First-principles data

Formula & System & Method & Result \\
\hline
In2O3 model cluster InCl2(H2O)-OIn(OH)2(H2O) at the second transition state of its indium–oxygen bond scission by H3PO4 in aqueous medium & 3 further explicit waters, etchant at 1 mol/L, a path on which the metal first binds the new group; at this point: In-O breaks and H transfer & B3LYP-D4/C-PCM & In(central)–O(leaving) bond length 2.565 Å; magnitude of the imaginary vibrational frequency 537 1/cm \\
the transition state in the aqueous cleavage of the In-O bond of In(OH)2(H2O)-OZn(OH)(H2O)2 (a cluster model of an oxide of In, Ga, Zn or Sn, such as IGZO or ITO) by acid hydrolysis with H3O⁺ & 3 further explicit waters, etchant at 1 mol/L, hydrolysis; at this point: In-O breaks and H transfer & B3LYP-D4/C-PCM & In(central)–O(leaving) bond length 2.959 Å; magnitude of the imaginary vibrational frequency 112 1/cm \\
water-solvated InF2(H2O)-OIn(OH)2(H2O) & prior to attack on the bond marked by the dash & B3LYP-D4/C-PCM & In(central)–O(leaving) bond length 2.104 Å \\